compound, space group, case, theory, remark, result
ordered In₀.₅Al₀.₅N, I4̄2d, "neutral In vacancy, 32-atom supercell, elemental reference states", SevenNet-l3i5 (machine-learned potential), -, defect formation energy 5.6 eV
AlGa3As4, Cm, "(010) surface, 4.0 Å film", LDA, -, electron affinity 4.0 eV
InGaPSb, P3m1, "(11-20) surface, 6.3 Å film", GGA-PBEsol, -, surface energy 0.5 J/m²
C54-titanium disilicide, -, "(001) surface, slab thickness = 12.8 Å", GGA-PBEsol, -, surface energy 2.2 J/m²
CoMnB₂, Pmn2₁, "(100) surface, slab thickness = 6.0 Å", GGA-PBEsol, -, work function 5.0 eV
α-PdBi₂, -, "(010) surface, slab thickness = 6.4 Å", GGA-PBE, doubtful: it includes the strain energy of another functional's geometry, surface energy 0.6 J/m²
ordered Hf₀.₅Zr₀.₅NbO₄, I4̄2m, -, GGA-PBEsol, -, energy of formation -3.0 eV per atom
GeBi2Te4, R-3m, "sheet, 1 layer", rVV10, -, electron affinity 4.4 eV
La2LuScO6, P3m1, -, GGA-PBE, -, volume 15 Å³ per atom
calcium tin oxide, R3̄, "(0001) surface, slab thickness = 20.3 Å", GGA-PBEsol, -, mean distance to the nearest neighbour 2.103 Å; distance between the film's outermost nuclei 18.78 Å; shortest distance between two atoms 2.048 Å
SnTiPb₂O₆, P4mm, -, GGA-PBE, -, lattice constant a 3.876 Å; lattice constant c 9.797 Å
CdCaI₄, P2/m, -, PET-MAD-S 1.6+D3(BJ) (machine-learned potential), without LO-TO splitting, top optical phonon 211 cm⁻¹
Sc2CO, P-6m2, "(11-20) surface, 5.7 Å film", GGA-PBEsol, -, mean distance to the nearest neighbour 2.093 Å; distance between the film's outermost nuclei 3.764 Å; shortest distance between two atoms 2.052 Å
EuMg2Bi2, P-3m1, "(0001) surface, 15.3 Å film", r2SCAN+D4, doubtful: it includes the strain energy of another functional's geometry, surface energy 0.6 J/m²
InGa3Al2N6, P3m1, "Cd substituting for Al (site 2 of 2), 1 in 6", GGA-PBE, "doubtful: the moment doesn't fit the electron count, so bands are partly filled on this k-mesh", net spin moment of the cell 0.738 μB; largest spin moment on one atom 0.231 μB
rubidium hexafluoroantimonate, R3̄, "(112̄0) surface, slab thickness = 11.6 Å", GGA-PBEsol, -, electron affinity 4.5 eV